Computed values

ordered Ta0.5Nb0.5N (Cm, no. 8)
functional: DFT-LDA
remark: doubtful: it includes the strain energy of another functional's geometry
heat of formation: -1.55 eV/atom

YTaO4 (P21, no. 4), +2.4% biaxial strain in the (001) plane
functional: DFT (PBEsol)
E_strain: 14.22 meV per atom
mean biaxial stress (tension positive): 8.159 GPa

Ca2ZrSnO6 (I4/m, no. 87)
functional: DFT (r2SCAN)
electron effective mass m*: 0.59 mₑ

Ga4Al2P3N3 (Pm, no. 6)
functional: DFT (PBEsol)
remark: doubtful
elastic-constant Debye temperature T_D: 448.6 K

HfSe2 (P63/mmc, no. 194)
functional: SCAN
remark: doubtful: it includes the strain energy of another functional's geometry
heat of formation: -1.27 eV/atom

ZnSiN2 (P3m1, no. 156), +2.4% biaxial strain in the (0001) plane
functional: PET-OMat-S (machine-learned potential)
volume per atom: 11.2 Å^3/atom

TiSn2S6, sheet, +1.5% biaxial strain in its plane
functional: TPSS
electron affinity: 5.90 eV

Bi2FeAlO6 (R3, no. 146), +1.5% biaxial strain in the (0001) plane
functional: DFT-LDA
remark: doubtful
hole effective mass m_h* harmonically averaged over directions: 4.696 mₑ